Q: What does r²SCAN give for the 99Ru Mössbauer spectrum of Zr<sub>2</sub>RuPd [P4/mmm, no. 123]?
A: The Ru Mössbauer shift δ (w.r.t. Ru metal) is 0.02 mm/s, the ruthenium nuclear quadrupole coupling e²Qq is 0.19 mm/s, the electric field gradient (EFG) V<sub>zz</sub> at ruthenium nuclei is 2.46 ×10²¹ V/m² and the EFG asymmetry parameter η at the Ru site is 0.00.

Q: What does r²SCAN give for the 99Ru Mössbauer spectrum of YScRuIn [P4mm, no. 99]?
A: The Ru Mössbauer shift δ (w.r.t. Ru metal) is -0.11 mm/s, the ruthenium nuclear quadrupole coupling e²Qq is 0.33 mm/s, the electric field gradient (EFG) V<sub>zz</sub> at ruthenium nuclei is 4.24 ×10²¹ V/m² and the EFG asymmetry parameter η at the Ru site is 0.00.

Task: estimate the r²SCAN result for the 99Ru Mössbauer spectrum of V2RuGa [F-43m].
Answer: Ru Mössbauer shift δ (w.r.t. Ru metal) -0.20 mm/s and ruthenium nuclear quadrupole coupling e²Qq 0.00 mm/s

Task: estimate the r²SCAN result for the 99Ru Mössbauer spectrum of La<sub>2</sub>Ru<sub>2</sub>Cu [Immm, no. 71].
Answer: Ru Mössbauer shift δ (w.r.t. Ru metal) 0.05 mm/s, ruthenium nuclear quadrupole coupling e²Qq 0.50 mm/s, electric field gradient (EFG) V<sub>zz</sub> at ruthenium nuclei 6.48 ×10²¹ V/m² and EFG asymmetry parameter η at the Ru site 0.98

Q: What does r²SCAN give for the 99Ru Mössbauer spectrum of RuAg₂F₆ [P4/mnc]?
A: The Ru Mössbauer shift δ (w.r.t. Ru metal) is -0.34 mm/s, the ruthenium nuclear quadrupole coupling e²Qq is 1.44 mm/s, the electric field gradient (EFG) V<sub>zz</sub> at ruthenium nuclei is 18.6 ×10²¹ V/m² and the EFG asymmetry parameter η at the Ru site is 0.00.

Q: What does r²SCAN give for the 99Ru Mössbauer spectrum of Ca<sub>2</sub>La<sub>6</sub>CoRu [Fm-3m, no. 225]?
A: The Ru Mössbauer shift δ (w.r.t. Ru metal) is 0.25 mm/s and the ruthenium nuclear quadrupole coupling e²Qq is 0.00 mm/s.

Task: estimate the r²SCAN result for the 99Ru Mössbauer spectrum of ScTaFeRu [F-43m, no. 216].
Answer: Ru Mössbauer shift δ (w.r.t. Ru metal) 0.12 mm/s and ruthenium nuclear quadrupole coupling e²Qq -0.02 mm/s

Q: What does r²SCAN give for the 99Ru Mössbauer spectrum of RuSbP [P21/c]?
A: The Ru Mössbauer shift δ (w.r.t. Ru metal) is -0.29 mm/s, the ruthenium nuclear quadrupole coupling e²Qq is 0.19 mm/s, the electric field gradient (EFG) V<sub>zz</sub> at ruthenium nuclei is 2.40 ×10²¹ V/m² and the EFG asymmetry parameter η at the Ru site is 0.85.

Q: What does r²SCAN give for the 99Ru Mössbauer spectrum of Hf3MnRu2 [P4/mmm]?
A: The Ru Mössbauer shift δ (w.r.t. Ru metal) is -0.07 mm/s and the ruthenium nuclear quadrupole coupling e²Qq is 0.03 mm/s.

Task: estimate the r²SCAN result for the 99Ru Mössbauer spectrum of La<sub>4</sub>Co<sub>3</sub>RuO<sub>12</sub> [P-1, no. 2].
Answer: Ru Mössbauer shift δ (w.r.t. Ru metal) -0.02 mm/s, ruthenium nuclear quadrupole coupling e²Qq 0.06 mm/s, electric field gradient (EFG) V<sub>zz</sub> at ruthenium nuclei 0.77 ×10²¹ V/m² and EFG asymmetry parameter η at the Ru site 0.36

Task: estimate the r²SCAN result for the 99Ru Mössbauer spectrum of K<sub>2</sub>RuO<sub>3</sub>(OH)<sub>2</sub> [P2<sub>1</sub>2<sub>1</sub>2<sub>1</sub>, no. 19].
Answer: Ru Mössbauer shift δ (w.r.t. Ru metal) 0.36 mm/s, ruthenium nuclear quadrupole coupling e²Qq -0.80 mm/s, electric field gradient (EFG) V<sub>zz</sub> at ruthenium nuclei -10.4 ×10²¹ V/m² and EFG asymmetry parameter η at the Ru site 0.52

Q: What does r²SCAN give for the 99Ru Mössbauer spectrum of Rb<sub>2</sub>LiRuF<sub>6</sub> [Fm-3m, no. 225]?
A: The Ru Mössbauer shift δ (w.r.t. Ru metal) is -0.77 mm/s, the ruthenium nuclear quadrupole coupling e²Qq is -1.82 mm/s, the electric field gradient (EFG) V<sub>zz</sub> at ruthenium nuclei is -23.4 ×10²¹ V/m² and the EFG asymmetry parameter η at the Ru site is 0.00.

Task: estimate the r²SCAN result for the 99Ru Mössbauer spectrum of Ba<sub>3</sub>ScRu<sub>2</sub>O<sub>9</sub> [P-3m1, no. 164].
Answer: Ru Mössbauer shift δ (w.r.t. Ru metal) -0.17 mm/s and ruthenium nuclear quadrupole coupling e²Qq -0.03 mm/s

Task: estimate the r²SCAN result for the 99Ru Mössbauer spectrum of Rb<sub>3</sub>RuO<sub>3</sub> [Cmcm, no. 63].
Answer: Ru Mössbauer shift δ (w.r.t. Ru metal) 0.22 mm/s, ruthenium nuclear quadrupole coupling e²Qq -1.55 mm/s, electric field gradient (EFG) V<sub>zz</sub> at ruthenium nuclei -20.0 ×10²¹ V/m² and EFG asymmetry parameter η at the Ru site 0.45

Q: What does r²SCAN give for the 99Ru Mössbauer spectrum of YRu<sub>4</sub>Sb<sub>12</sub> [Im-3, no. 204]?
A: The Ru Mössbauer shift δ (w.r.t. Ru metal) is -0.49 mm/s, the ruthenium nuclear quadrupole coupling e²Qq is 0.48 mm/s, the electric field gradient (EFG) V<sub>zz</sub> at ruthenium nuclei is 6.25 ×10²¹ V/m² and the EFG asymmetry parameter η at the Ru site is 0.00.

Task: estimate the r²SCAN result for the 99Ru Mössbauer spectrum of Ba<sub>5</sub>Ru<sub>2</sub>O<sub>10</sub> [C222<sub>1</sub>, no. 20].
Answer: Ru Mössbauer shift δ (w.r.t. Ru metal) 0.06 mm/s, ruthenium nuclear quadrupole coupling e²Qq -0.13 mm/s and electric field gradient (EFG) V<sub>zz</sub> at ruthenium nuclei -1.70 ×10²¹ V/m²

Task: estimate the r²SCAN result for the 99Ru Mössbauer spectrum of RuV3S6 [P-1].
Answer: Ru Mössbauer shift δ (w.r.t. Ru metal) -0.55 mm/s, ruthenium nuclear quadrupole coupling e²Qq 0.40 mm/s, electric field gradient (EFG) V<sub>zz</sub> at ruthenium nuclei 5.10 ×10²¹ V/m² and EFG asymmetry parameter η at the Ru site 0.20

Q: What does r²SCAN give for the 99Ru Mössbauer spectrum of RuO<sub>2</sub>F [Pnna, no. 52]?
A: The Ru Mössbauer shift δ (w.r.t. Ru metal) is -0.05 mm/s, the ruthenium nuclear quadrupole coupling e²Qq is -0.81 mm/s, the electric field gradient (EFG) V<sub>zz</sub> at ruthenium nuclei is -10.5 ×10²¹ V/m² and the EFG asymmetry parameter η at the Ru site is 0.48.

Task: estimate the r²SCAN result for the 99Ru Mössbauer spectrum of Y10RuZn3 [P63/mmc].
Answer: Ru Mössbauer shift δ (w.r.t. Ru metal) 0.37 mm/s, ruthenium nuclear quadrupole coupling e²Qq 0.77 mm/s, electric field gradient (EFG) V<sub>zz</sub> at ruthenium nuclei 9.92 ×10²¹ V/m² and EFG asymmetry parameter η at the Ru site 0.00

Task: estimate the r²SCAN result for the 99Ru Mössbauer spectrum of LaNi<sub>2</sub>RuB [P4/mmm, no. 123].
Answer: Ru Mössbauer shift δ (w.r.t. Ru metal) -0.39 mm/s, ruthenium nuclear quadrupole coupling e²Qq -0.58 mm/s, electric field gradient (EFG) V<sub>zz</sub> at ruthenium nuclei -7.48 ×10²¹ V/m² and EFG asymmetry parameter η at the Ru site 0.00

Task: estimate the r²SCAN result for the 99Ru Mössbauer spectrum of La4RuZn [F-43m].
Answer: Ru Mössbauer shift δ (w.r.t. Ru metal) 0.20 mm/s, ruthenium nuclear quadrupole coupling e²Qq 0.46 mm/s, electric field gradient (EFG) V<sub>zz</sub> at ruthenium nuclei 5.96 ×10²¹ V/m² and EFG asymmetry parameter η at the Ru site 0.00

Task: estimate the r²SCAN result for the 99Ru Mössbauer spectrum of Mn<sub>6</sub>RuPt [P4/mmm, no. 123].
Answer: Ru Mössbauer shift δ (w.r.t. Ru metal) -0.13 mm/s, ruthenium nuclear quadrupole coupling e²Qq 0.03 mm/s, electric field gradient (EFG) V<sub>zz</sub> at ruthenium nuclei 0.37 ×10²¹ V/m² and EFG asymmetry parameter η at the Ru site 0.46

Task: estimate the r²SCAN result for the 99Ru Mössbauer spectrum of Zr<sub>2</sub>MnRu [P4/mmm, no. 123].
Answer: Ru Mössbauer shift δ (w.r.t. Ru metal) 0.08 mm/s, ruthenium nuclear quadrupole coupling e²Qq -0.17 mm/s, electric field gradient (EFG) V<sub>zz</sub> at ruthenium nuclei -2.20 ×10²¹ V/m² and EFG asymmetry parameter η at the Ru site 0.00

Q: What does r²SCAN give for the 99Ru Mössbauer spectrum of TmRuSi [Pnma, no. 62]?
A: The Ru Mössbauer shift δ (w.r.t. Ru metal) is -0.21 mm/s, the ruthenium nuclear quadrupole coupling e²Qq is 0.46 mm/s, the electric field gradient (EFG) V<sub>zz</sub> at ruthenium nuclei is 5.90 ×10²¹ V/m² and the EFG asymmetry parameter η at the Ru site is 0.28.